Computed values

Crystal	Symmetry	Case	Method	Remark	Result
perovskite phase of CaTiO3	-	(001) film clamped to the lattice of SrRuO3, space group Pmn21	HSE06 on r2SCAN+rVV10 geometries	not checked against measurements	calculated band-gap energy 4.32 eV
AlB2-type TaB2	P6/mmm	(10-11) top surface, current in that plane and perpendicular to [-12-10], single crystal with fully diffuse surfaces	r2SCAN + a Boltzmann size-effect model	not checked against measurements; its bulk resistivity comes from a calculation that missed its lab check	295 K resistivity of a 5 nm-thick film 16.7 μΩ cm; 295 K resistivity of a 10 nm-thick film 14.0 μΩ cm; 295 K resistivity of a 20 nm-thick film 12.6 μΩ cm
SiCl4 on F/H-terminated GaN(10-10) (one F atop every surface Ga, one H atop every surface N)	-	coverage 1.01 per nm², reacted: split into SiFCl3 (with F from the surface, unbound) and Cl (on Ga), 1 Si-Cl bond opened	rev-vdW-DF2//r2SCAN+rVV10	not checked against measurements; other products may be lower	energy change on reactive adsorption of the gas-phase molecule (negative if exothermic) -1.23 eV
Sc(CH3CH(CH2)CH3)I2* + H* → ScI2* + CH3CH(CH3)CH3* on the Al/Sc-terminated Al3Sc(111) surface	-	-	rev-vdW-DF2	this method puts whole depositions too far uphill	energy of reaction with all species adsorbed separately 0.09 eV
the Σ65 (740)[001] symmetric tilt grain boundary in fcc Ir	-	-	GGA-PBEsol	the same calculation in r2SCAN missed its lab check	GBE (grain boundary energy) 2.086 J m-2
Cu interstitial defect in hydrogenated amorphous silicon nitride with excess Si (SiN:H, 13 at.% H)	-	lowest-energy site per supercell, averaged over supercells	r2SCAN+rVV10 on r2SCAN geometries	not checked against measurements; the glass is a bond-switching model; the guest binds to a flaw of the glass in some cells	trap level E_t − E_v (+1/−1) 1.34 eV
bare Mo(110)	-	reaction Ru(EtCp)2 → C14H17Ru* + H* (by C-H scission; Ru(EtCp)2 = bis(ethylcyclopentadienyl)ruthenium) at a full inhibitor layer of butanal (bound by butanal → C4H7O* + ½ H2; 5.9 per nm²), 1.54 nm² cell	optB88-vdW//r2SCAN+rVV10	not checked against measurements; the inhibitors move aside, over an unknown barrier	ΔE_rxn (separated reactants → adsorbed products) 1.86 eV
amorphous In-Ga-Zn oxide (In:Ga:Zn = 3:2:1)	-	O atom (bonded to 2 In and 1 Ga; 3.35 Å from the defect) at an O vacancy (charge 0; the missing O was bonded to 2 In and 1 Ga; nearest metals In at 1.8 Å, In at 2.3 Å, Ga at 2.6 Å, Ga at 3.0 Å and Ga at 3.3 Å)	HSE06 on r2SCAN geometries	such values missed their lab check; a learned potential made the glass; it may ionize in a larger cell	¹⁷O C_Q 5.97 MHz
low-density a-InGaZnO4 (ρ = 5.53 g/cm³)	-	O atom (neighbours Ga at 1.83 Å (which has 4 O), Ga at 1.83 Å (4 O), In at 2.08 Å (5 O)), defect-free, melt-quenched sample 4, broadened by 1 eV, energy scale aligned to the experimental peak of ZnO	r2SCAN with half a core hole	not checked against measurements; a learned potential made the glass	O K-edge absorption cross section at the 1st of 2 peaks 1.25 Mb; peak absorption cross section at the oxygen K edge (2nd peak out of 2) 1.22 Mb
a-In–Ga–Zn–O with cation ratio In:Ga:Zn = 1:3:6	-	O atom (neighbours Ga at 1.82 Å (which has 4 O), Zn at 1.89 Å (4 O), Zn at 1.92 Å (4 O); 3.0 Å from the defect) at an O vacancy (charge +1; the missing O was bonded to 1 Ga and 2 Zn; nearest metals Zn at 1.8 Å, Ga at 1.8 Å, Ga at 2.8 Å, Zn at 2.9 Å and Zn at 3.4 Å)	LAK on r2SCAN geometries	a learned potential made the glass; it may ionize in a larger cell; this form is never the stable one in HSE06	s-like net spin within the atom's PAW radius 0.003 electrons; l = 1 projected spin population in the atom's PAW augmentation sphere 0.040 electrons
amorphous SiO2 with 4.1 OH per nm², carrying the product of O-H* + Ru(tmm)(CO)3 → O-Ru(CO)3(tmm·H)*	-	reaction Ru(CO)3(tmm·H)* + H2 → Ru(CO)2(tmm·H)(H2)* + CO, 1.45 nm² cell, gas at 10 Pa	transition-state theory on r2SCAN+rVV10	not checked against measurements; a lower path may exist; one patch of a glass that a learned potential made; the ligand could probably leave far faster unaided; the slab has a lower form; with estimated vibrations	base-10 logarithm of the Arrhenius A factor for reaction from the adsorbed precursor state in s⁻¹ at 250 °C 11.9; log10 of the forward rate constant from the adsorbed state (s⁻¹) at 250 °C -3.6
lithium adatom on freestanding polycrystalline-type graphene with a 21.8° tilt grain boundary of pentagon-heptagon (5-7) dislocations	-	-	HSE06+rVV10 on r2SCAN+rVV10 geometries	the same calculation in r2SCAN+rVV10 missed its lab check	binding strength at the deepest site, measured from the isolated atom (positive if bound) 1.87 eV; energy of the transition state for crossing the sheet, with the free atom as zero 1.56 eV; relative energy of the deepest site (zero: adatom on pristine sheet) -0.54 eV; ΔE_TS for passing through the sheet (ref. adatom on pristine sheet) 2.89 eV
rutile GeO2	-	Ti on the Ge site, using elemental reference phases for the atomic chemical potentials	r2SCAN with HSE06 band edges	not checked against measurements	formation energy (E_F = E_g/2) -4.16 eV; defect charge state q (E_F at midgap) 0.00 e
gas-phase reaction Y(NEtMe)3 → YH(NEtMe)2 + MeN=CHMe	-	-	PBE0-D3(BJ)	-	modulus of the imaginary harmonic frequency of the transition structure 276 cm^-1; length of the C-H bond being cleaved at the first-order saddle point 2.090 Å; length of the Y-N bond being cleaved at the first-order saddle point 2.375 Å; d_TS(Y-H), forming bond 2.089 Å
Pt (111), bare	-	reaction Hf(NMe2)4 → Hf(NMe2)3* + NMe2* (Hf(NMe2)4 = tetrakis(dimethylamido)hafnium) at a full inhibitor layer of trimethoxy(propyl)silane (bound by Si(nPr)(OMe)3 → SiC6H15O3* + ½ H2; 1.8 per nm²), slab cell with a surface area of 1.67 nm²	optB88-vdW//r2SCAN+rVV10	not checked against measurements	ΔE_rxn (separated reactants → adsorbed products) -0.60 eV
Ru(dmbd)(CO) adsorbed on Ru(10-15)	-	dmbd: 2,3-dimethylbutadiene	rev-vdW-DF2	-	shortest Ru(adsorbate)–Ru(surface) bond length 2.52 Å; shortest adsorbate-to-substrate C–Ru bond distance 2.04 Å; max. Ru-C bond length (adsorbate) 2.14 Å; longest C-C bond length in the adsorbate 1.51 Å; carbon–hydrogen bond length in the adsorbate 1.14 Å; carbon–oxygen bond length in the adsorbate 1.19 Å
an extra Cu atom in amorphous Si4O5N2	-	charge 0, mean over cells	r²SCAN	not checked against measurements; a learned potential made the glass; charge or spin leaves the guest in some cells; a lower path may be missing	migration energy barrier to a distance of 10 Å, referenced to the lowest site 2.42 eV
Al0.75Sc0.25N (wurtzite), Lu content 12.5% of cation sites	-	stress-free, Al30Sc12Lu6N48 SQS supercell, one configuration, monodomain	HSE	the same calculation in r2SCAN+rVV10 missed its lab check	piezoelectric charge coefficient (d33) 26.0 pm/V; piezoelectric charge coefficient (d31) -9.5 pm/V; piezoelectric charge coefficient (d15) -2.3 pm/V; substrate-clamped piezoelectric response d33,f along c 13.35 pm/V
amorphous Al2O3 with 7.2 OH/nm²	-	reaction O-H* + AsH3 → O-AsH2* + H2, slab cell with a surface area of 1.11 nm²	HSE06-D3(BJ)//r2SCAN+rVV10	not checked against measurements; a product has no bond to the surface, and might desorb; includes a surface proton's move; one patch of a glass that a learned potential made; the slab has a lower form	ΔE_rxn (separated reactants → adsorbed products) 0.44 eV; net reaction energy with reactants and products at infinite separation 0.59 eV; annealed-surface reaction energy, separated reactants to separated products 0.27 eV; byproduct desorption energy, E_des 0.15 eV
Ar–Se pair (neutral atoms, isolated)	-	lowest electronic state found, unrestricted calculation	scalar-relativistic Hartree-Fock	unlike r2SCAN's	net unpaired electron count at an internuclear distance of 0.8 Å 2
polar o-phase (Pca21) Hf0.5Zr0.5O2 (100) film with 8 layers of metal ions and vacuum on both sides	-	P ∥ c, alternating Hf/Zr planes, 2 H2O(ads)/26 Å² on each face	r2SCAN+rVV10	not checked against measurements	eff. coordination no., cation layer 1 from the positive-polarization side 6.6; eff. coordination no., cation layer 2 from the positive-polarization side 6.7; eff. coordination no., cation layer 3 from the positive-polarization side 6.8; eff. coordination no., cation layer 4 from the positive-polarization side 6.8; eff. coordination no., cation layer 5 from the positive-polarization side 6.8; eff. coordination no., cation layer 6 from the positive-polarization side 6.8
polar orthorhombic (Pca21) HfO2 with Y on 6.25% of the cation sites and compensating vacancies on 1.56% of the O sites	-	(001) layer strained biaxially by +1%, random alloy modelled by a single Hf30Y2O63 SQS, no domain walls, long axis as 1 and polarization direction as 3, fluorite taken as the nonpolar reference	r2SCAN+rVV10	not checked against measurements	e33 -1.62 C/m2; e31 -1.89 C/m2; e32 -1.48 C/m2; e15 -0.34 C/m2; e24 0.52 C/m2
In/Mo co-substituted rutile TiO2 (2 In and 1 Mo per 8 f.u., each replacing one Ti)	-	minimum-energy arrangement among those tried, cell and ions relaxed to zero stress, Imm2, a ≤ b along the undistorted rutile axes, single-domain state, fixed cell, 0 K	GGA-PBEsol	the same calculation in r2SCAN+rVV10 missed its lab check; the cell is polar, so this may be a frozen ferroelectric's response; undoped rutile TiO2 comes out much too soft	relative permittivity ε_r in the b direction from the D–E chord between ±1 MV/cm 68.8; polarization change ΔP along b under a field of 1 MV/cm applied in the stiffer sense 5.99 μC/cm²; energy-storage density W at E = 1 MV/cm (E ∥ b, stiffer polarity) 2.78 J/cm³; induced polarization along b at 1 MV/cm for the field polarity with the larger response 6.01 μC/cm²; energy-storage density W at E = 1 MV/cm (E ∥ b, softer polarity) 2.81 J/cm³
Cu at the coincidence interface of Mo(001) with TiN(001)	-	substituting on the most open Mo site, one solute atom per 0.79 nm², matched at 8:9 surface cells, rotated by 45°, TiN strained by -0.7% and -0.7%	r²SCAN	not checked against measurements; an idealized interface, with no sites tried inside the TiN	E_seg vs. substitutional solute in bulk Mo (E_seg < 0: segregation favored) 0.13 eV
polar orthorhombic (Pca21) HfO2 with Sr on 3.12% of the cation sites and compensating vacancies on 1.56% of the O sites	-	uniform switching through the tetragonal structure, (111) film, ε_biax = -3%, one quasirandom Hf31SrO63 cell	r2SCAN+rVV10	the tetragonal structure is no minimum here, so the path may pass by others	V‡ per cation site 32.79 Å^3; calculated band-gap energy (at the transition state) 3.99 eV
gas-phase reaction Hf(NHtBu)4 → Hf(NH2)(NHtBu)3 + Me2C=CH2	-	-	transition-state theory on PBE0-D3(BJ)	not checked against measurements	log10 of the first-order rate coefficient at the high-pressure limit, in s⁻¹, at 200 °C -17.9; log10 of the first-order rate coefficient at the high-pressure limit, in s⁻¹, at 300 °C -12.4; log10 of the first-order rate coefficient at the high-pressure limit, in s⁻¹, at 400 °C -8.5
Si-substituted wurtzite Al0.75Sc0.25N (cation-site fraction 6.25%) with compensating cation vacancies (cation-site fraction 2.08%)	-	(0001) thin film under +2% biaxial strain, one quasirandom Al32Sc12Si3N48 supercell	r2SCAN+rVV10	-	mean Z*_⊥(Al), perpendicular to c 2.63 e; mean Born effective charge of aluminum parallel to the c axis 2.77 e; mean Z*_⊥(Sc), perpendicular to c 2.98 e; mean Born effective charge of scandium parallel to the c axis 3.36 e; mean Z*_⊥(Si), perpendicular to c 3.22 e; mean Born effective charge of silicon parallel to the c axis 3.40 e
gas-phase reaction Mo(NtBu)2Cl2 → Mo(NtBu)2Cl + Cl	-	-	a collision-limit estimate on PBE0-D3(BJ)	not checked against measurements	upper bound on log10(k∞/s⁻¹) at 200 °C -27.5; upper bound on log10(k∞/s⁻¹) at 300 °C -19.6; upper bound on log10(k∞/s⁻¹) at 400 °C -14.0
substrate-free film of 10 cation layers cut parallel to (11-20) from a wurtzite-type AlN crystal (P63mc)	-	+2% in-plane biaxial strain, unpassivated	PBEsol on r2SCAN+rVV10 geometries	not checked against measurements	surface energy (mean of both faces, relative to the equally strained crystal) 2.31 J m-2; energy relative to the bulk wurtzite (P63mc) phase without strain 413.3 meV per cation; energy of the equally strained crystal that it was cut from relative to the bulk wurtzite (P63mc) phase without strain 12.9 meV per cation; absolute vacuum-level difference between the two surfaces 0.00 eV
gaseous PdOF	-	name: fluorooxopalladium	ωB97M-V//ωB97X-D3(BJ)	the doublet is spin-contaminated, so the true gap may differ much	E_elec(S = 1/2) − E_elec(S = 3/2) 0.33 eV
the reaction WOF4* + SiH3* → WOF3* + SiH3F* on W(110)	-	-	optB88-vdW//rev-vdW-DF2	this method puts whole depositions too far uphill	energy of reaction with all species adsorbed separately -1.02 eV
Cu–Lu pair (neutral atoms, isolated)	-	energies in the center-of-mass system, classical scattering by the repulsive branch of the lowest state identified	scalar-relativistic ωB97M-V	not checked against measurements	cross section for momentum transfer at an energy of 100 eV 4.10 Å²; cross section for momentum transfer at an energy of 300 eV 2.66 Å²; cross section for momentum transfer at an energy of 1000 eV 1.55 Å²; cross section for momentum transfer at an energy of 3000 eV 0.874 Å²